First-principles data

- PbTiO3 with the perovskite structure, (111) film at 0% biaxial strain, space group Cm, pseudocubic axes a ≤ b ≤ c, single domain at 0 K and fixed strain: r2SCAN+rVV10 with PBEsol's Born charges and ε∞ (remark: this method missed its lab check; the cell is polar, so this may be a frozen ferroelectric's response; r2SCAN+rVV10 missed a lab check of how strain shifts anatase's soft mode) induced OOP polarization at 1 MV/cm (dielectrically softer sense) 20.96 μC cm⁻², out-of-plane Wst at 1 MV/cm (softer field polarity) 11.15 J/cm³
- KNbO3 with the perovskite structure, (110) film at -2% biaxial strain, space group Amm2, pseudocubic axes a ≤ b, single domain at 0 K and fixed strain: PBEsol (remark: the same calculation in r2SCAN+rVV10 missed its lab check; the cell is polar, so this may be a frozen ferroelectric's response; r2SCAN+rVV10 missed a lab check of how strain shifts anatase's soft mode) induced OOP polarization at 1 MV/cm (dielectrically softer sense) 2.57 μC cm⁻², out-of-plane Wst at 1 MV/cm (softer field polarity) 1.32 J/cm³